Calculated properties

Task: estimate the r2SCAN+U result for Ti4FeGe3O16 in Pmmm, orthorhombic.
Answer: calculated electronic band gap 0.00 eV

Task: estimate the HSE06 hybrid DFT result for corundum-type Nb2Mg4O9.
Answer: calculated electronic band gap 5.27 eV

Task: estimate the HSE06 hybrid DFT result for Ca2TaVO6 in P21/c.
Answer: calculated electronic band gap 2.61 eV

Task: estimate the an optimally tuned hybrid with spin-orbit coupling result for Ba4Sb2O in Pcca.
Answer: calculated electronic band gap 1.20 eV

Q: What does HSE06 hybrid DFT give for Y3SbSe3 in I4132, cubic?
A: The calculated electronic band gap is 0.88 eV.

Task: estimate the HSE06 hybrid DFT result for Ti2ThCu2O7 in Cmcm, orthorhombic.
Answer: calculated electronic band gap 1.88 eV

Task: estimate the r2SCAN meta-GGA result for Ta4NbC5 in R-3m.
Answer: calculated electronic band gap 0.00 eV

Q: What does r2SCAN+rVV10 give for Tm2SrSe4 in Pnma, orthorhombic (remark: 4f levels left out)?
A: The calculated electronic band gap is 1.76 eV.